Computed values

Formula, Space group, Theory, Shear modulus [GPa], Young's modulus [GPa]
rhombohedral V₃C₂H, R3̄m, PBEsol, 168, 417
CuMoO4, P21/c, r2SCAN+U, 19, 45
rhombohedral Bi₆O₁₂W, R3̄, r2SCAN, 28, 74
CdInGaSnP4, P222, r2SCAN+rVV10, 37, 94
hexagonal Ga₂InNi₃, P6/mmm, r2SCAN, 73, 185
rhombohedral AlFN₄OSi₂W, R3m, r2SCAN, 55, 137
triclinic O₁₀Sn₃Zn₄, P1̄, r2SCAN, 46, 123
monoclinic MgTe₇, C2, r2SCAN, 7, 19